{"formula": "NaAcFeH6", "sg": "P3m1", "case": "neutral Na-on-Fe antisite, 54-atom cell", "xc": "hybrid DFT (HSE06)", "total magnetization of the cell [μB]": 1, "maximum atom-resolved spin moment [μB]": 0.563}
{"formula": "cobalt(III) chloride (CoCl3)", "sg": "C2/m, monoclinic", "case": "Sn_Co, 1 out of 8", "xc": "rVV10", "total magnetization of the cell [μB]": 1, "maximum atom-resolved spin moment [μB]": 0.867}
{"formula": "Zn7SeTe6", "sg": "R3m, rhombohedral", "case": "Sb_Te (site 4 of 6), 1 out of 18", "xc": "DFT (r2SCAN)", "remark": "doubtful: the moment doesn't fit the electron count, so bands are partly filled on this k-mesh", "total magnetization of the cell [μB]": 0.550, "maximum atom-resolved spin moment [μB]": 0.081}
{"formula": "hexagonal WO3", "sg": "P6/mmm", "case": "Pt substituting for W, 11.1% Pt", "xc": "r2SCAN+SOC", "remark": "doubtful: the moment doesn't fit the electron count, so bands are partly filled on this k-mesh", "total magnetization of the cell [μB]": 1.8, "maximum atom-resolved spin moment [μB]": 0.478, "magnitude of the largest atomic orbital magnetic moment [μB]": 0.107}
{"formula": "V2O5", "sg": "P-1", "case": "Y substituting for V (5-fold site), 1 in 8", "xc": "rVV10", "remark": "doubtful", "total magnetization of the cell [μB]": 2, "maximum atom-resolved spin moment [μB]": 1.144}
{"formula": "Ca3SiO5", "sg": "P63mc", "case": "neutral Ca vacancy, 36-atom cell", "xc": "r2SCAN+D3(BJ)-ATM", "remark": "doubtful", "total magnetization of the cell [μB]": 2}
{"formula": "rutile vanadium dioxide", "sg": "P4_2/mnm, tetragonal", "case": "Br_O, 1 out of 16", "xc": "hybrid DFT (HSE06)", "total magnetization of the cell [μB]": 9, "maximum atom-resolved spin moment [μB]": 1.376}
{"formula": "double perovskite strontium aluminum tantalate", "case": "In_Sr, 1 out of 8", "xc": "mTASK", "total magnetization of the cell [μB]": 1, "maximum atom-resolved spin moment [μB]": 0.518}
{"formula": "SnCdCu2Se3Te", "sg": "P1, triclinic", "case": "Nb_Sn, 1 out of 5", "xc": "DFT (r2SCAN)", "total magnetization of the cell [μB]": 0.965, "maximum atom-resolved spin moment [μB]": 0.681}
{"formula": "Cs2NaVF6", "sg": "R-3m", "case": "neutral F vacancy (site 1 of 2), 40-atom cell", "xc": "DFT-PBEsol", "total magnetization of the cell [μB]": 9, "maximum atom-resolved spin moment [μB]": 1.923}
{"formula": "rock-salt chromium nitride", "sg": "Fm-3m, cubic", "case": "Ta_Cr, 1 out of 16", "xc": "DFT (r2SCAN)", "remark": "not the ground state; doubtful", "total magnetization of the cell [μB]": 43.79}
{"formula": "ordered AlP0.5As0.5", "sg": "P1, triclinic", "case": "Vac_P[0] (site 3 of 4), 32-atom simulation cell", "xc": "DFT-PBEsol", "remark": "doubtful: it relaxed to a cell whose proportions differ from the given one's by over 8%", "total magnetization of the cell [μB]": 0.570, "maximum atom-resolved spin moment [μB]": 0.033}